{"compound": "full-Heusler Fe2SiTi", "system": "(110) surface plane, d_slab = 4.0 Å", "method": "PBEsol+DMFT", "max. long-lived d moment (PM state) [Bohr magnetons]": 0.661, "maximum short-time (τ = 0) d-shell moment [Bohr magnetons]": 1.843, "quasi-particle mass in units of the bare band mass": 1.832}